First-principles data

Calculations on a Zn atom (bonded to 5 O; 3.88 Å from the defect) at an O vacancy holding one H (charge +1; as H on metal; the missing O was bonded to 1 In and 3 Zn; nearest metals In at 1.9 Å, Zn at 2.0 Å, Zn at 2.0 Å, Zn at 2.3 Å and Zn at 3.4 Å) in amorphous In-Zn oxide (In:Zn = 1:3) with r2SCAN (remark: such values missed their lab check; a learned potential made the glass; includes a lasting rearrangement of the glass) yield a ⁶⁷Zn NQCC (C_Q) of -22.3 MHz and an electric field gradient asymmetry parameter of 0.52. With r2SCAN+rVV10, we obtain for wurtzite Al0.67Sc0.33N with Ca on 18.8% of the cation sites and compensating vacancies on 6.25% of the N sites (stress-free, one quasi-random Al23Sc16Ca9N45 cell) (remark: not checked against measurements) a lattice constant a of 3.445 Å and a c-axis lattice parameter of 4.827 Å. Calculations on the gas-phase reaction SiCl(CH3)3 + SiH3NHSiH3 → Si(CH3)3(N(SiH3)2) + HCl (second reactant: a molecular model of an imide bridge; surface modeled: silicon nitride) with CCSD(T)//ωB97X-D3(BJ) (remark: not checked against measurements) yield a H(products) − H(reactants) at 298 K of 33.7 kJ mol⁻¹. With r2SCAN, we obtain for interstitial H near the interface of Si3N4 on the polar faces of Al0.25Ga0.75N (1.2 Å into the Al0.25Ga0.75N from interface 1, the metal face, (0001), of Al0.25Ga0.75N against Si3N4, bonded to 1 N at charge +1, bonded to 2 Al + 1 Ga at charge -1, Fermi level at the VBM of Al0.25Ga0.75N, against H2 molecules) (remark: one site in one model; not checked against measurements) a formation energy, charge state +1 of -0.42 eV. With HSE06 on r2SCAN geometries, we obtain for an O atom (bonded to 1 In and 2 Ga; 2.94 Å from the defect) at interstitial H (charge -1; as a hydroxyl; nearest metals Ga at 2.4 Å, Zn at 2.5 Å, Ga at 2.6 Å, Zn at 2.6 Å and Zn at 3.0 Å) in InGaZnO4 (amorphous, low density, 5.24 g/cm³) (remark: such values missed their lab check; a learned potential made the glass; metals trap two of the electrons, and in HSE06 such forms are almost never as stable as charge +1; includes a lasting rearrangement of the glass) a ¹⁷O QCC (C_Q) of 5.06 MHz. With r2SCAN, we obtain for C_i-N_Si in Si (lowest-energy configuration for each charge state) a lowest of the three principal elastic dipole components, charge +1, Fermi level pinned to the VBM (positive = lattice dilation) of -22.6 eV, a middle eigenvalue of the elastic dipole tensor, charge state +1, EF at the valence band maximum (positive for lattice expansion) of -10.1 eV and a P1 in the +1 charge state for EF = Ev (elastic dipole principal values ordered P1 ≥ P2 ≥ P3, positive for dilatation of the crystal) of 0.0 eV. With r2SCAN+rVV10, we obtain for one Mo atom on free-standing monolayer 1H-MoSe2 with a vacancy of one Mo and all its six Se neighbours (at the global minimum of the potential energy surface) a distance from the sheet's mid-plane of 0.32 Å, a Bader charge of Mo of 0.79 e, a μ_Mo (Hirshfeld) of 0.00 μ_B, a total spin moment M_tot of 2 μ_B, a shortest molybdenum–selenium distance of 2.56 Å and a nearest-neighbour Mo-Mo distance of 2.64 Å. With r2SCAN+rVV10, we obtain for the reaction As-Se + H2O → As-OH + H-Se of one molecule with one As-Se bond in As2Se3 with an amorphous structure (before reaction, molecule adjacent to a single bond of length 2.52 Å selected for low TS energy, target As bound to 3 Se, departing Se bound to 2 As with a bond angle of 87°) (remark: a learned potential made the glass) a Bader charge on the attacked As atom of 0.55 e, a leaving Se Bader charge of -0.38 e, a QTAIM charge of the molecule's O atom of -1.26 e and a Bader effective charge of the H atom that undergoes transfer of 0.61 e. With r2SCAN+rVV10, we obtain for the reaction Si-C + HF → Si-F + H-C of one molecule with one Si-C bond in amorphous SiOCN with 11 at.% H (Si40O40N18C10H14 model) (attack on Si bonded to 1 O and 3 C, cleaving one typical 1.84 Å bond to C that carries 2 H and 2 Si, at 105°, 109° and 114° to that bond) (remark: the glass is a bond-switching model) a ZPE correction to the energy of the reactant complex (relative to the isolated molecule and pristine glass) of 0.11 eV, a zero-point correction to ETS, with the free gas and the empty glass as reference of -0.04 eV and a zero-point contribution to the energy of reaction (referenced to the isolated molecule and pristine glass) of 0.13 eV. With r2SCAN, we obtain for O interstitial in amorphous Ga-Zn-O (Ga:Zn = 2:1) (site geometry at q = 0: peroxide, O(1)–Ga 1.94, 1.96 Å, O(2)–Ga 1.89 Å, O(2)–Zn 2.33 Å) (remark: a learned potential made the glass; not checked against measurements, and a related check on crystals missed; a single hole may be bound too weakly; one site in one model; the holes would rather be in the valence band) an effective U parameter (correlation energy) of 0.51 eV. Calculations on the gas-phase dissociative electron attachment e⁻ + Ir(MeCp)(C4H6) → Ir(C4H6)⁻ + MeCp (ligand: butadiene) with r2SCAN-D4//ωB97X-D3(BJ) (remark: not checked against measurements) yield a thermodynamic threshold energy at 0 K of 4.12 eV. Calculations on CrB-type VB (Cmcm, No. 63) with r2SCAN+rVV10//rev-vdW-DF2 (remark: not checked against measurements) yield an enthalpy of formation at 298 K (harmonic approximation) of -0.933 eV/atom. With LAK on r2SCAN geometries, we obtain for an In atom (neighbours O at 2.08, 2.10, 2.12, 2.17 and 2.18 Å; nearest metal In at 3.09 Å; 4.69 Å from the defect) at an O vacancy (charge +1; the missing O was bonded to 4 Zn; nearest metals Zn at 1.8 Å, Zn at 1.8 Å, Zn at 1.9 Å, Zn at 2.1 Å and Ga at 3.4 Å) in amorphous 5:1:6 indium-gallium-zinc oxide (remark: a learned potential made the glass; it may ionize in a larger cell; this form is never the stable one in HSE06) a spin-up minus spin-down s-electron count in the atomic PAW sphere of 0.004 electrons, a p contribution to the atom's net spin in its projector augmented-wave (PAW) sphere of 0.003 electrons and a d-orbital spin population in the atom's PAW sphere of 0.001 electrons. With r2SCAN+rVV10//rev-vdW-DF2, we obtain for Al(N(CH3)2)(EtCp) adsorbed on Al/Ni-terminated NiAl(110) (remark: the same calculation in rev-vdW-DF2 missed its lab check) a formation energy w.r.t. Al(s) + CH4(g) + NH3(g) + H2(g) of 7.34 eV. With r2SCAN+rVV10//rev-vdW-DF2, we obtain for Mo((CH3)3CN)2(N(CH3)2)2 adsorbed on Mo/N-terminated β-Mo2N(001) (remark: the same calculation in rev-vdW-DF2 missed its lab check on binding energies) a ΔG_ads (harmonic approximation, 200 °C, 10 Pa) of -4.23 eV, a ΔG_ads (harmonic approximation, 300 °C, 10 Pa) of -3.80 eV and a ΔG_ads (harmonic approximation, 400 °C, 10 Pa) of -3.39 eV. With PBEsol on HSE06 geometries, we obtain for V_O-V_Al in θ-Al2O3 (C2/m, No. 12) (charge 0, spin 1/2, on the Al site with 4 O at a mean 1.77 Å and the O site with 3 Al at a mean 1.83 Å, about Cs symmetry, nucleus: O with 2 Al at 1.89 Å, with the most spin) an isotropic ¹⁷O hyperfine constant A_iso of -30.1 MHz, a uniaxial hyperfine constant b of the oxygen-17 nucleus (A∥ = a + 2b) of -106 MHz, an electric quadrupole interaction constant eQV_zz/h of O-17 of -11.6 MHz and a local spin population from Voronoi analysis of 0.717 electrons.